{"formula": "Ru", "sg": "P63/mmc", "case": "Mo-F pair (Mo on Ru's site and F off-centre on a vacant Ru site), 96-site supercell, 2.08 Å apart, on lattice sites 2.65 Å apart, sharing 2 host neighbours, F beside 2 Ru", "xc": "r²SCAN", "V_rel(pair) − ΣV_rel(isolated defects) [Å3]": 0.1, "largest displacement among the host lattice atoms [Å]": 0.07, "partial charge on molybdenum from Bader analysis [e]": 0.94, "d_min(Mo-Ru) [Å]": 2.61, "distance of the molybdenum atom from its nominal lattice position [Å]": 0.08, "partial charge on fluorine from Bader analysis [e]": -0.69}
{"formula": "nickel monosilicide (NiSi)", "sg": "Pnma, orthorhombic", "case": "defect pair of platinum and off-center carbon, each replacing one nickel atom,, MnP-type structure, 96-site supercell, pair separation 3.40 Å, lattice-site separation 3.85 Å, 2 shared host neighbors, C coordinated by 4 Si and 1 Ni", "xc": "r²SCAN", "V_rel(pair) − ΣV_rel(isolated defects) [Å3]": 0.0, "largest displacement among the host lattice atoms [Å]": 0.61, "partial charge on platinum from Bader analysis [e]": -1.60, "d_min(Pt-Si) [Å]": 2.38, "distance of the platinum atom from its nominal lattice position [Å]": 0.07, "partial charge on carbon from Bader analysis [e]": -2.57}
{"formula": "copper (Cu)", "sg": "Fm-3m, cubic", "case": "Co-P complex formed by replacing two Cu atoms with one Co and one P, 3.59 Å pair in a 108-site cell, parent sites 3.57 Å apart, 4 host atoms common to both first shells", "xc": "r²SCAN", "V_rel(pair) − ΣV_rel(isolated defects) [Å3]": 0.0, "largest displacement among the host lattice atoms [Å]": 0.03, "partial charge on cobalt from Bader analysis [e]": 0.20, "d_min(Co-Cu) [Å]": 2.52, "distance of the cobalt atom from its nominal lattice position [Å]": 0.03, "partial charge on phosphorus from Bader analysis [e]": -0.56}
{"formula": "molybdenum (Mo)", "sg": "Im-3m, cubic", "case": "Ru_Mo + O_i defect complex, 108-site supercell, pair distance 1.96 Å, no shared host neighbors, O coordinated to 4 Mo", "xc": "r²SCAN", "V_rel(pair) − ΣV_rel(isolated defects) [Å3]": -0.1, "largest displacement among the host lattice atoms [Å]": 0.31, "partial charge on ruthenium from Bader analysis [e]": -0.56, "d_min(Ru-Mo) [Å]": 2.49, "distance of the ruthenium atom from its nominal lattice position [Å]": 0.43, "partial charge on oxygen from Bader analysis [e]": -1.21}
{"formula": "cobalt metal (Co)", "sg": "Fm-3m, cubic", "case": "Ti–Ti solute pair (both atoms on Co lattice sites), 108 sites, pair separation 2.70 Å, site-to-site distance 2.48 Å, 4 host atoms adjacent to both, ferromagnetic (parallel) spins", "xc": "r²SCAN", "V_rel(pair) − ΣV_rel(isolated defects) [Å3]": 0.2, "largest displacement among the host lattice atoms [Å]": 0.08, "partial charge on titanium from Bader analysis [e]": 1.27, "d_min(Ti-Co) [Å]": 2.45, "distance of the titanium atom from its nominal lattice position [Å]": 0.11}